According to DFT-PBE, MnN [I4̄m2] (+1.5% biaxial (001) strain at constant perpendicular cell length) has an avg. NN distance rNN of 1.881 Å, a shortest Mn–X distance (X in the first shell) of 1.881 Å and a maximum distance from Mn to its first-shell neighbors of 1.881 Å. According to DFT-PBE, ordered ZnS₀.₅Se₀.₅ [P4̄m2] (+1.5% biaxial (110) strain at constant perpendicular cell length) has an avg. NN distance rNN of 2.425 Å, a shortest Se–X distance (X in the first shell) of 2.488 Å and a maximum distance from Se to its first-shell neighbors of 2.488 Å. At the r²SCAN+D3(BJ) level, NbSnS2Se2 [Cm] (+3.6% shear strain between [010] and [100]) shows an avg. NN distance rNN of 2.487 Å, a shortest Se–X distance (X in the first shell) of 2.528 Å and a maximum distance from Se to its first-shell neighbors of 2.784 Å. According to DFT-PBE, a nanosheet of CuO has an avg. NN distance rNN of 1.951 Å, a distance between the outermost atomic planes of 0.511 Å, a unit cell dimension a of 3.868 Å and an average distance from the Cu site to its 4 nearest neighbors of 1.951 Å.